Calculated properties

Crystal & Symmetry & Method & Frequency of the strongest IR mode [cm-1] & Integrated molar absorption coefficient of the strongest IR band [km/mol] & Infrared intensity sum [km/mol] & Highest polar longitudinal optical phonon frequency [cm-1] \\
\hline
barium thiocyanate & C2/c & r2SCAN meta-GGA & 2098 & 1461 & 2964 & 2130 \\
Al2FeO8Te & Cmmm & r2SCAN+U and HSE06 & 507 & 2987 & 11732 & 875 \\
sodium cobalt(II) phosphate & P2_1/c & r2SCAN+U and HSE06 & 1031 & 956 & 3866 & 1156 \\
O4STe & Cc & r2SCAN meta-GGA & 596 & 1109 & 6771 & 1086 \\